Calculated properties

Crystal	Symmetry	System	Theory	Formation energy per atom [eV/atom]
tetragonal WPtAg	P4/nmm, No. 129	spin-paired calculation	r2SCAN	-0.12
CuZn2AlSe4	I-42m	-	r2SCAN	-0.80